formula, case, functional, remark, transition-state Bader charge of the reacting Cu atom [e], transition-state Bader charge of the reacting C atom [e], transition-state Bader charge of the reacting H atom [e]
pristine Cu(111), "reaction Hf(NMe2)4 → C8H23HfN4* + H* (by C-H scission; Hf(NMe2)4 = tetrakis(dimethylamido)hafnium) at a full inhibitor layer of benzotriazole (bound by benzotriazole → C6H4N3* + ½ H2; 4.7 per nm²), less one molecule per cell,, 1.48 nm² cell", r2SCAN+rVV10, "the inhibitors move aside, over an unknown barrier", 0.04, 0.58, -0.19